Formula & System & Theory & Remark & Result & measured \\
\hline
beta-tridymite SiO₂ & (202̄1) slab & r2SCAN & may be polar & surface energy σ 1.6 J/m2 & SiO2 (phase not stated): mean surface energy = 0.287 J/m² \\
cubic MgAl₂O₄ (100) on top of orthorhombic CaZrO₃ (010), lattice match 3 & - & r2SCAN+rVV10 with HSE06 band edges & - & VBO (MgAl₂O₄ relative to CaZrO₃) -0.700 eV; CBO (MgAl₂O₄ relative to CaZrO₃) 0.938 eV & - \\
L12 ScRh₃ (100)/cubic BaO (100) junction, lattice match 2 & - & r2SCAN+rVV10 & this method failed a lab check: work of separation & work per unit area to separate the interface into two free surfaces 1.24 J/m2 & - \\
B1 LiF (100)/orthorhombic La₂TiO₅ (100) junction & - & r2SCAN+rVV10 & - & work per unit area to separate the interface into two free surfaces 0.653 J/m2; shortest nearest-neighbor distance across the interface 1.87 Å; dipole-induced potential shift at the interface -0.604 eV & - \\